Computed values

reaction Ru(C6H6)(chd)* → Ru(cyclo[CCHCHCHCHCH])(chd)* + H* on Ru(0001) precovered with 1.3 C6H6 per nm², 1.59 nm² cell, chd: 1,3-cyclohexadiene
functional: r2SCAN+rVV10//rev-vdW-DF2
remark: the same calculation in rev-vdW-DF2 missed its lab check on clean surfaces' barriers; the barrier may be too high, as the path starts above the reactants' lowest state; the clean surface's cell may differ in width
ETS(covered) − ETS(clean), both relative to the gas phase: 0.53 eV

the reaction MoCl5* → MoCl4* + Cl* on Mo(110) precovered with 5.3 H per nm², 1.12 nm² cell
functional: optB88-vdW//rev-vdW-DF2
remark: the same calculation in rev-vdW-DF2 missed its lab check on clean surfaces' barriers; the clean surface's value is doubtful; further bonds break past the saddle; the top lies below the separated reactants or products
ETS(covered) − ETS(clean), both relative to the gas phase: -0.03 eV